Simulation summary

| compound | symmetry | theory | calculated band-gap energy [eV] |
|---|---|---|---|
| Ca3ScNSb2 | Immm | HSE06 | 0.45 |